Calculated properties

TiGe (space group Pnma) by DFT-r2SCAN -> calculated density 6.28 g cm⁻³, energy above the convex hull of competing phases 35 meV per atom, cohesive energy 4.91 eV atom⁻¹, total DOS at the Fermi energy 0.22 per eV per atom [measured: TiGe (orthorhombic, Pmm2): density = 5.86 g/cm³]
monoclinic Bi₂Te₄O₁₁ by r2SCAN+rVV10 -> enthalpy of formation -1.24 eV atom⁻¹
Ti₃Bi₃LaO₁₂ (space group Pc) by r2SCAN+rVV10 -> K_0 101 GPa
double perovskite MoNiBa₂O₆ by r2SCAN+U -> theoretical direct band gap 2.83 eV
Ni₆MnAs (space group P4/mmm) by r2SCAN+rVV10, for the best-conducting or the mean polarisation (remark: above a zero of ε1 at 0.72 eV that is too damped to count) -> lowest plasmon resonance energy (max-conductivity or avg. polarization) 17.16 eV
Al₆Cd₄O₁₂Te (111) surface (space group I4̄3m) by DFT-r2SCAN (remark: may be polar) -> surface formation energy 1.45 J m⁻²
ZnMgGe₂As₄ (space group I4̄) by evGW0 from r2SCAN -> evGW0 direct band gap 1.39 eV
hexagonal Ge2Sb2Te5 (space group P-3m1) by rev-vdW-DF2 -> enthalpy of formation -0.09 eV atom⁻¹ [measured: formation enthalpy = -96.16 kJ/mol (layered tetradymite-like, 298 K, silver-saturated, extrapolated from 455-505 K, EMF of galvanic cells)]